Computed values

Compound & Case & Theory & Remark & C_Q(⁷¹Ga) [MHz] & ηQ \\
\hline
InGaZnO4 in a low-density amorphous state at 4.75 g/cm³ & Ga atom (bonded to 4 O; 3.73 Å from the defect) at an O vacancy holding one H (charge -1; as H on metal; the missing O was bonded to 2 In, 1 Ga and 1 Zn; nearest metals Ga at 1.7 Å, Zn at 2.6 Å, In at 2.6 Å, In at 3.0 Å and Zn at 3.4 Å) & r2SCAN & such values missed their lab check; a learned potential made the glass; it may ionize in a larger cell; metals trap two of the electrons, and in HSE06 such forms are almost never as stable as charge +1; includes a lasting rearrangement of the glass & -25.4 & 0.74 \\